Calculated properties

r2SCAN predicts that RuSi$_3$W$_2$ in P4mm has a volume per atom of 13.6 Å³/atom.